Calculated properties

compound; symmetry; system; method; remark; result
parallel bilayer of PtSe2 on HfSe2 midway between AbC AbC and AbC BcA stacking; -; atomic planes listed from the bottom, A/B/C for anions, layers strained to share one in-plane unit cell; optB86b-vdW; not checked against measurements; electrostatic potential step (vacuum above minus below) -17.0 mV
acid dissociation [Sn(HO2)(OH)3(H2O)2] ⇌ [Sn(HO2)(OH)4(H2O)]⁻ + H⁺ in water; -; ligand, in any protonation state: peroxide; LC-ωPBE-D3(BJ)/SMD//B3LYP-D4 with no outer waters and a literature proton hydration energy; "the same calculation in ωB97M-V/SMD missed its lab check; the method's mean absolute error on like measurements is 4.1 log units"; pKa at 25 °C 5.6
amorphous In-Ga-Zn oxide (In:Ga:Zn = 1:4:1); -; "Ga atom (neighbours O at 1.82, 1.86 and 1.94 Å; H at 1.56 Å; nearest metal Ga at 3.02 Å; 1.56 Å from the defect) at an O vacancy holding one H (charge +1; as H on metal; the missing O was bonded to 3 Ga; nearest metals Ga at 1.8 Å, Ga at 2.3 Å, Ga at 2.8 Å, Ga at 3.0 Å and Ga at 3.1 Å)"; r2SCAN ΔSCF; "not checked against measurements; a learned potential made the glass; without the cell's charged background, about 0.2 eV higher per unit of positive charge"; core-level Ga 2p binding-energy shift (relative to its element's mean in the defect-free film) 0.10 eV
Al3Nb; I4/mmm; Si on Nb's site, D022 structure; DFT (r2SCAN); not checked against measurements; "formation energy relative to that of Si's most stable site (extreme Al-rich limit, where a native defect costs no energy) 1.15 eV; formation energy relative to that of Si's most stable site (extreme Nb-rich limit, where a native defect costs no energy) 5.52 eV; formation energy relative to that of Si's most stable site (chemical potentials midway between their two extremes) 3.33 eV"
reaction WO2Br2(g) + e⁻ → WOBr2(g) + O⁻(g); -; -; CCSD(T)//ωB97X-D3(BJ); "not checked against measurements; some of this molecule's thresholds have a large triples correction; a ground state's spin is unsure"; thermochemical threshold energy at 0 K 5.67 eV
W_Mo+V_Te defect complex in free-standing 2H-MoTe2 single layer; -; -; hybrid DFT (HSE06); "the carrier is lower when delocalised; such values missed their lab check"; "transition level above valence band (+1/0) -0.27 eV; transition level below conduction band (+1/0) 1.84 eV; transition level relative to the vacuum level (+1/0) -5.48 eV"
the aqueous oxidation of the Si-H bond of Si(SiH3)(NH2)(OH)-H (a cluster model of silicon with nitrogen) by HO2⁻; -; 3 further explicit waters, etchant at 1 mol/L, multistep oxidation; LC-ωPBE-D3(BJ)/SMD//B3LYP-D4; "this method missed its lab check; the change with temperature is unreliable; probably overstates the barrier, as another protonated group would leave first"; log10 of the Eyring rate per bond in s⁻¹ (80 °C, 1 mol/L of etchant) 0.3
clean (100) surface of TiN; -; inhibitor layer of benzotriazole (bound by benzotriazole → C6H4N3* + ½ H2), supercell area 1.78 nm², surface density 0.6 molecules per nm²; r2SCAN+rVV10; its electronic state is in doubt; "fraction of the surface covered by the molecules' van der Waals spheres 0.13; diameter of the widest opening 12.0 Å; mean height of the molecules' top atoms above the surface 7.2 Å"
gaseous SiF4(AsH3); -; -; PBE0-D3(BJ); -; "dipole moment 0.71 D; HOMO energy -8.06 eV; computed HOMO-LUMO gap 7.48 eV; zero-point energy 92.1 kJ/mol; standard entropy at 298 K 415 J/(mol K); harmonic wavenumber of the strongest infrared band 1027 cm-1"
the gas-phase dissociation SF⁻ → S + F⁻; -; -; ωB97M-V//ωB97X-D3(BJ); not checked against measurements; dissociation energy at 0 K 2.65 eV
amorphous C96H54 (a-C:H, [H] = 36 at.%); -; one CO molecule, bottleneck of one supercell, 21-atom C ring, centered 1.32 Å from the nearest atom of the pristine host, shortest guest–host distance 2.03 Å for O···H; r2SCAN+rVV10; "the glass is a bond-switching model; for the intact gas, which may also react with the glass"; "length of the hop over the barrier 5.5 Å; largest net move of an atom of the glass in the hop over the barrier 0.4 Å; barrier of that single hop from its shallower side (at coarser settings) 0.97 eV; barrier of that single hop from its deeper side (at coarser settings) 1.57 eV"
an isolated pair of neutral Ca and Zn atoms; -; lowest electronic state found, positive if the Zn end is positive; scalar-relativistic r2SCAN; -; "dipole moment (1.1 Å apart) -6.74 D; dipole moment (1.2 Å apart) -6.93 D; dipole moment (1.3 Å apart) -7.03 D; dipole moment (1.4 Å apart) -7.12 D; dipole moment (1.5 Å apart) -7.21 D; dipole moment (1.6 Å apart) -7.33 D"